HSE06@PBE run on Sb2Se2Te, sheet, two monolayers stacked with a 180° twist, selenium above selenium (remark: doubtful) finished: ionization potential = 4.54 eV
optB88-vdW run on CaCl2, sheet, two layers, parallel, Cl over Ca finished: ionization potential = 8.14 eV